First-principles data

At the transition-state theory on rev-vdW-DF2//r2SCAN+rVV10 (no better than guessing on published processes) level, the initial uptake of Mo(C6H6)2 with no inhibitor on clean TiN(100) versus amorphous Al₂O₃ with a surface OH density of 7.2 per nm² (precursor partial pressure 10 Pa) (remark: this method missed its lab check on sticking probabilities; first steps on ideal surfaces, not a film's selectivity; one patch of a glass that a learned potential made; the slab has a lower form; this approach missed its lab check on selectivity; uptake on Al2O3 is rough) shows a log10 of the uptake rate on TiN(100) over that on Al2O3 (150 °C) of 7.4, a log10 of the uptake rate on TiN(100) over that on Al2O3 (250 °C) of 5.8 and a log10 of the uptake rate on TiN(100) over that on Al2O3 (350 °C) of 4.8.
According to transition-state theory on r2SCAN+rVV10, one CO2 molecule in densified amorphous SiO2 (at one cell's bottleneck, in a ring of 9 Si and 9 O atoms, centred 1.95 Å from the nearest atom of the undisturbed glass, closest contact C to O 2.35 Å) (remark: not checked against measurements; the glass is a bond-switching model; uncertain by an order of magnitude or more; a real film may be far more permeable) has a log10 of the permeability in mol/(m s Pa) (that cell's, dilute gas, 25 °C) of -38.7, a log10 of the permeability in mol/(m s Pa) (that cell's, dilute gas, 200 °C) of -30.4, a log10 of the permeability in mol/(m s Pa) (that cell's, dilute gas, 400 °C) of -26.2 and a log10 of the permeability in mol/(m s Pa) (that cell's, dilute gas, 900 °C) of -21.7.
At the r2SCAN+rVV10 level, the clean Ta(110) surface with adsorbed CH3CO2H (non-dissociative adsorption, θ = 0.81 nm⁻²) (remark: at best metastable, as a reacted form is lower in r2SCAN+rVV10) shows a net Bader charge on the adsorbate of -1.24 e and a work function change on adsorption of -0.89 eV.
At the HSE06 on r2SCAN geometries level, an O atom (bonded to 2 In and 2 Zn; 3.20 Å from the defect) at an O vacancy holding one H (charge +1; as H on metal; the missing O was bonded to 4 In; nearest metals In at 2.1 Å, In at 2.1 Å, In at 2.4 Å, In at 2.5 Å and In at 3.6 Å) in amorphous indium zinc oxide with an atomic In:Zn ratio of 1:1 (remark: such values missed their lab check; a learned potential made the glass) shows a quadrupole coupling C_Q of ¹⁷O of -1.97 MHz.